LaLuS2F2 [C2/m, No. 12]; r2SCAN-L; m_e*: 0.49 m₀
lithium platinate (Li2PtO3) [C2/m, No. 12]; PBEsol; m_e*: 1.22 m₀
Hg2GeTe4 [I-42m]; HLE17; m_e*: 0.13 m₀
NaLaSSe [R3m, No. 160]; r2SCAN; m_e*: 0.65 m₀
Hf3SeS5 [R3, No. 146]; r2SCAN; m_e*: 0.60 m₀
ThSeF2 [Pmmn]; r2SCAN (remark: doubtful: two programs disagree under PBEsol); m_e*: 2.99 m₀
silver metaphosphate (AgPO3) [C2/m, No. 12]; BEEF-vdW; m_e*: 0.41 m₀
NaScOsH6 [F-43m, No. 216]; PBEsol; m_e*: 0.84 m₀
ordered Sr0.75Ba0.25S [P4/mmm, No. 123]; PBEsol (remark: doubtful); m_e*: 0.42 m₀
Cs2Mg2CuAgSe4 [C2/m, No. 12]; mBJ; m_e*: 0.46 m₀
K2CaZrS4 [P2/m]; LDA; m_e*: 0.51 m₀
Sr2B2S5 [P1, No. 1]; PBEsol; m_e*: 1.64 m₀